[DFT-r2SCAN] interstitial O in amorphous In-Ga-Zn oxide (In:Ga:Zn = 10:1:1), at a site where it rests at charge 0 as a peroxide ion, with O bonded to Ga at 1.86 Å, In at 2.40 Å, and O bonded to Zn at 2.19 Å, In at 2.20 Å, In at 2.22 Å (remark: a learned potential made the glass; not checked against measurements, and a related check on crystals missed; a single hole may be bound too weakly; one site in one model): effective correlation energy U = 0.65 eV
[r2SCAN+rVV10] bare monoclinic ZrO2(-111), Cl atom (in Cl2Hf; bonded to Hf) of the adsorbed product of the step HfCl3* → HfCl2* + Cl* (earlier: HfCl4 dissociates at its bond to Cl), coverage 0.75 per nm² (remark: the product may have lower forms): bond length Cl-Hf = 2.33 Å, height above the adsorbate-free surface's top heavy atom = 3.1 Å
[r2SCAN+rVV10//rev-vdW-DF2] dissociation of adsorbed C₂H₅ into CH₃CH* and H* on Si-terminated t-MoSi₂(112) (tetragonal) (remark: the same calculation in rev-vdW-DF2 missed its lab check; the barrier may be too low, as DFT didn't follow the whole path): activation barrier from the adsorbed reactant = 1.51 eV
[DFT-HSE06] O vacancy with added S near the amorphous HfO₂/amorphous In₂O₃ interface, 2.0 Å from interface 1 on the amorphous HfO₂ side (remark: one site in one model; this method missed its lab check): isotropic S-33 hyperfine coupling of the atom with the most spin (charge state +3) = 52.5 MHz
[HSE06+D3(BJ)//r2SCAN+rVV10] In_2/m-HfO₂(1̄11) (clean surface), minimum-energy configuration found, non-reacted with the surface (remark: the same calculation in r2SCAN+rVV10 missed its lab check): binding energy per atom against isolated adatoms (positive if bound) = 0.28 eV, energy to detach one atom as an isolated adatom = 0.57 eV, binding energy per atom against free atoms (positive if bound) = 1.72 eV
[PBEsol ΔSCF on r2SCAN+rVV10 geometries] pristine Rh(111), C atom (in C8H24N4Ta; bonded to 3 H and N; one of 8 alike) of reacted Ta(NMe2)5 (split into C8H24N4Ta (on Rh) and C2H6N (on Rh)), 1.01 nm⁻² coverage (remark: its lab check passed, but had no case like this; other products may be lower; the hole is probably overscreened in this small cell; a charge-transfer final state, so the main line may lie higher): core-level C 1s binding energy (from the Fermi level, calibrated to one measured line) = 286.02 eV
[CCSD(T) with measured sublimation enthalpies] reaction Ir(cod)Cp(g) + 7/6 HCHO(g) → Ir(s) + 17/6 CpH(g) + 7/6 H2O(g), cod: 1,5-cyclooctadiene: reaction enthalpy at 298 K = 0.34 eV
[DFT-PBEsol] N interstitial at the Σ11 (113)/[11̄0] symmetric tilt GB in NiSi₂ (fluorite structure), Γ = 1/0.72 atoms/nm² (remark: not checked against measurements): segregation energy from an interstitial site in bulk NiSi2 (negative if bound) (most stable site) = -1.70 eV
[r2SCAN+rVV10 with HSE06 band edges] monoclinic arsenic triselenide, Ga replacing As, Wyckoff 4e, CN = 3 (Se), ⟨d⟩ = 2.42 Å, μ = μ(pure element) for each species (remark: not checked against measurements): formation energy with Fermi level in mid gap = -0.67 eV, most stable charge with Fermi level in mid gap = 0.00 e
[rev-vdW-DF2//r2SCAN+rVV10] bare Cu(111) surface, phenylphosphonic acid adsorbed, lateral cell area: 0.88 nm² (remark: this method missed its lab check on desorption): molecular adsorption energy (negative if bound) = -1.06 eV
[r2SCAN+rVV10] Cl-substituted β-Ga₂O₃(010) (rearranged, initially clean, 7.3 O replaced per nm², 2 Cl per replaced O), reaction O(surface) + Cl2(g) → 2 Cl(surface) + 1/2 O2(g), lateral cell area of 1.37 nm² (remark: not checked against measurements; a rebuilt layer, which a real surface needn't reach): mean reaction energy (from zero up to this coverage) = -0.98 eV
[r2SCAN+rVV10] anatase-phase TiO₂ with 1 Ti replaced by Sb and 1 O replaced by N in a cell of 8 formula units, stress-free, lowest-energy arrangement identified (remark: this method missed its lab check; these methods wrongly put other TiO2 phases below rutile): energy relative to the rutile phase = 39.0 meV per formula unit
[ωB97M-V/SMD//B3LYP-D4 with 12 explicit outer waters and a learned potential's vibrations] aqueous conversion of [MoO2(O2)(H2O)2] (trigonal prismatic, singlet, ligand bound by 2 O) to [MoO(O2)(OH)2(H2O)2] (pentagonal bipyramidal, singlet, ligand bound by 2 O), balanced by liquid water; ligand, in any protonation state: peroxide (remark: not checked against measurements; unsure by about 10 kJ/mol): standard Gibbs energy change at 25 °C = 25.0 kJ/mol
[RPBE] Al vacancy diffusion along the Σ3(112)[11̄0] symmetric tilt grain boundary in CsCl-type RhAl (remark: not checked against measurements): migration barrier (along [1-10]) = 1.58 eV, migration barrier (along [11-1]) = 2.06 eV, migration barrier in the easiest direction minus the bulk's = -0.37 eV, migration barrier in the easiest direction minus the bulk's, plus the segregation energy = -0.16 eV
[scalar-relativistic r2SCAN] two-atom system of uncharged Li and Zr in free space, most stable electronic state found within the spin-unrestricted approach (remark: spin-contaminated, so the true ground state's may differ): net number of unpaired spins (1.2 Å apart) = 1, net number of unpaired spins (1.3 Å apart) = 1, net number of unpaired spins (1.4 Å apart) = 1, net number of unpaired spins (1.5 Å apart) = 1
[CCSD(T)//ωB97X-D3(BJ)] the gas-phase dissociative electron attachment e⁻ + AlH2Ph → AlH2⁻ + Ph (remark: not checked against measurements): thermochemical threshold energy at 0 K = 2.90 eV
[DFT-HSE06] nitrided SiO₂ layer on (001)-oriented Si, O atom (bonded to 2 Si at 1.62 to 1.66 Å with an angle of 144°; 3.2 Å from the defect's centre; 1.7 Å into the amorphous SiO2 from the interface) at a Si dangling bond (backed by three Si, a model of the Pb1 centre) (charge -1; 0.3 Å into the Si from the interface) in a stack (remark: one small model of the interface): intrinsic-atomic-orbital (IAO) charge of O (ground state) = -0.91 e
[DFT-r2SCAN] scandium trialuminide (Pm3̄m), Rh substituting for Sc in an off-center position (remark: not checked against measurements): formation energy relative to that of Rh's most stable site (extreme Al-rich limit, where a native defect costs no energy) = 0.00 eV, formation energy relative to that of Rh's most stable site (extreme Sc-rich limit, where a native defect costs no energy) = 3.14 eV, formation energy relative to that of Rh's most stable site (chemical potentials midway between their two extremes) = 1.41 eV
[DD-PBE0 on HSE06 geometries] silicon, defect pair of the H interstitial and the Fe interstitial, charge +1, spin 1, about Cs symmetry, nucleus: Si with 4 Si at 2.34 to 2.36 Å and 1 H at 2.41 Å, 4.63 Å from the atom with the most spin: net spin on the atom (in its Voronoi cell) = -0.007 electrons
[r2SCAN+rVV10] polar orthorhombic (Pca21) Hf0.5Zr0.5O2 with N on 3.12% of the anion sites and compensating vacancies on 1.56% of the O sites, (001) film at +2% biaxial strain, one quasi-random Hf16Zr16O61N2 cell: effective coordination number of N = 3.8, mean bond length of N = 2.143 Å
[rev-vdW-DF2//r2SCAN+rVV10] (110) face of Mo carrying half a monolayer of O adatoms in threefold hollows with 2×1 periodicity, following adsorptive uptake of 10.7 F per nm², reaction F(g) → F(surface), lateral cell area of 1.12 nm² (remark: r2SCAN+rVV10 missed its lab check; a rebuilt layer, which a real surface needn't reach): mean reaction energy (from zero up to this coverage) = -4.60 eV
[DFT (LDA)] vacancy-compensated Al-doped Pca2₁ HfO₂, Al on 6.25% of cation sites and vacancies on 1.56% of O sites, cell and ions relaxed to zero stress, single Hf₃₀Al₂O₆₃ SQS cell, single-domain state, 1 along the long axis, 3 along P measured from the fluorite phase (remark: not checked against measurements): elastic constant C11 = 370 GPa, elastic constant C22 = 405 GPa, elastic constant C33 = 411 GPa, elastic constant C23 = 141 GPa, elastic constant C13 = 120 GPa, elastic constant C12 = 151 GPa
[PBEsol ΔSCF on r2SCAN+rVV10 geometries] SiO₂(101) (α-cristobalite, single SiOH: 4.9 nm⁻²), Y atom (bonded to 15 C, and to O of the surface) of intact adsorbed Y(MeCp)3, 0.61 nm⁻² coverage (remark: its lab check passed, but had no case like this; its calibration, in a metal, may not carry over; less sure for a transition metal in a compound): core-level Y 3d5/2 binding energy (from the vacuum level of the adsorbate-free surface, calibrated to one measured line) = 161.84 eV
[r2SCAN+rVV10 with PBEsol's Born charges and ε∞] perovskite SrTiO3, (111) film at -1% biaxial strain, space group C2/c, pseudocubic axes a ≤ b ≤ c, single domain at 0 K and fixed strain (remark: this method missed its lab check; functionals disagree on whether it's polar; the soft mode is very sensitive to the pseudopotentials; its symmetry isn't settled; omits the quantum motion that keeps real SrTiO3 non-polar): permittivity between fields of ±1 MV/cm (normal to the film) = 254, polarization induced by 1 MV/cm (normal to the film) = 22.39 μC/cm², energy density stored at 1 MV/cm (normal to the film) = 6.98 J/cm³